baddeleyite-type HfO2, complex formed by C substituting for O and W substituting for Hf, charge -2, spin 1, on the O site with 4 Hf at a mean 2.20 Å, about C1 symmetry, nucleus: W with 1 C at 2.04 Å and 6 O at 2.07 to 2.23 Å, part of the defect and with the most spin by HSE (remark: transition-metal guests' couplings missed their lab check; the orbital term is left out, and may be large; the isotropic part lacks core polarization; in a test radical the isotropic part was over 25% off the all-electron value) -> axial ¹⁸³W hyperfine coupling b (A∥ = a + 2b) -9.23 MHz